PBEsol run on otherwise H-covered Si(001)-2×1, band of the wag of H bonded to B and Si (mixed with the motion of the slab's own bonds; twist of BH2 bonded to two Si; one mode per cell) at the reacting site after the step B2H6(g) → BH3* + BH3(g) (at the two atoms of one dimer (bare Si and bare Si)), 2.4 nm² cell (remark: the product may have lower forms; less sure, as it couples to atoms that were held) finished: harmonic wavenumber = 429 cm-1
r²SCAN run on α-quartz silicon(IV) oxide (P3221), complex of a C-for-Si substitution and a P-for-Si substitution, charge +1, C1 symmetry, local vibrational mode: the 3rd highest of 4, mainly a stretch of O-P (remark: its lab check passed, but had no case like this) finished: harmonic wavenumber = 1300 cm-1, ω_harm (¹⁶O→¹⁸O, one O at 1.46 Å from defect P) = 1268 cm-1
PBEsol run on β-Si3N4(0001) with 6.0 NH2/nm² and 6.0 NH/nm², band of the N-H stretch of weakly hydrogen-bonded NH bonded to two Si (3 modes per cell) at the reacting site before the step N-H* + Hf(OMe)4 → N-Hf(OMe)3* + MeOH, cell covering 1.5 square nanometres (remark: such values missed their lab check in r2SCAN+rVV10) finished: intensity-weighted mean harmonic frequency = 3162 cm-1